DFT results

r2SCAN+rVV10//rev-vdW-DF2 gives the reaction CHOH* → HCO* + H* on Al-terminated D023-ZrAl3(110) (remark: the same calculation in rev-vdW-DF2 missed its lab check) an activation barrier from the adsorbed reactant of 0.66 eV.

r2SCAN gives an In atom (with a share of the trapped electrons; neighbours O at 2.10, 2.17 and 2.21 Å; nearest metal In at 2.82 Å; 3.06 Å from the defect) at interstitial H (charge -1; as a hydroxyl; nearest metals In at 2.6 Å, In at 2.8 Å, In at 2.8 Å, In at 2.8 Å and In at 2.8 Å) in a-InZnO (In:Zn = 5:1) (remark: not checked against measurements; a learned potential made the glass; it may ionize in a larger cell; metals trap two of the electrons, and in HSE06 such forms are almost never as stable as charge +1; includes a lasting rearrangement of the glass; without the cell's charged background, about 0.2 eV higher per unit of positive charge; with the core hole its sign may differ) an initial-state In 1s binding-energy shift (relative to its element's mean in the defect-free film) of 0.39 eV and an initial-state In 1s binding-energy shift (relative to the same atom without the defect) of -0.32 eV.

HSE06 gives the fluorine–titanium complex (F_O–Ti_Zr) in baddeleyite (zirconium dioxide) (charge 0, spin 1/2, on the O site with 3 Zr at a mean 2.09 Å, about C1 symmetry, nucleus: O with 1 Ti at 2.08 Å and 3 Zr at 2.14 to 2.24 Å, 2.08 Å from the atom with the most spin) (remark: the sign means little, as η is near 1) a quadrupole coupling eQVzz/h of ¹⁷O of -0.77 MHz and a field-gradient asymmetry η of 0.94.

ωB97X-D3(BJ) gives the reactant complex of the gas-phase ligand exchange Pt(CH3)2(cod) + Al(C2H5)3 → Pt(C2H5)(CH3)(cod) + Al(C2H5)2(CH3) (singlet; cod: 1,5-cyclooctadiene) a Al-C distance (bond that the reaction forms) of 3.02 Å and a Al-C Mayer bond order (bond that the reaction forms) of 0.10.

rev-vdW-DF2 predicts that the band of the O-H stretch of hydrogen-bonded OH bonded to Hf and Si (the lower in wavenumber of 2 such; one mode per cell) at the reacting site after the step O-H* + HfCl4 → O-HfCl3* + HCl on (10-10) surface of α-quartz SiO2 bearing 7.6 vicinal silanols per nm² (cell covering 1.3 square nanometres) (remark: the product may have lower forms) has a mean length of the stretching bonds of 1.000 Å.

HSE06 gives fluorine interstitial near the heterointerface of an amorphous HfO2 film on amorphous In3GaZn2O8 (site in a-HfO2 at 0.6 Å from interface no. 2, coordinated by 1 Hf in the +1 state and by 2 Hf in the -1 state) (remark: one site in one model) a net spin moment (charge state 0) of 1 μB, a length of the F atom's shortest bond, to Hf (charge state 0) of 2.068 Å, an intrinsic atomic orbital (IAO) charge of the F atom (charge state 0) of -0.52 e and a largest Hirshfeld spin of one atom, on O (charge state 0) of 0.56 μB.

HSE06 on r2SCAN geometries predicts that an O atom (bonded to 3 Ga; 2.75 Å from the defect) at an O vacancy holding one H (charge -1; as H on metal; the missing O was bonded to 2 In and 1 Ga; nearest metals Ga at 1.6 Å, In at 2.4 Å, In at 2.5 Å, Ga at 3.2 Å and Ga at 3.4 Å) in amorphous In-Ga oxide (In:Ga = 1:2) (remark: such values missed their lab check; a learned potential made the glass; metals trap two of the electrons, and in HSE06 such forms are almost never as stable as charge +1; includes a lasting rearrangement of the glass) has a quadrupole coupling C_Q of ¹⁷O of 5.86 MHz.

HSE06 on r2SCAN geometries gives a Zn atom (bonded to 4 O; to 5 O without the defect; 2.40 Å from the defect) at an O vacancy holding two H (charge 0; as two H on metals; the missing O was bonded to 1 In, 1 Ga and 2 Zn; nearest metals Ga at 1.6 Å, Zn at 1.9 Å, In at 2.5 Å, Zn at 2.7 Å and Zn at 3.4 Å) in amorphous In-Ga-Zn oxide (In:Ga:Zn = 4:2:3) (remark: such values missed their lab check; a learned potential made the glass) a quadrupole coupling C_Q of ⁶⁷Zn of 31.1 MHz.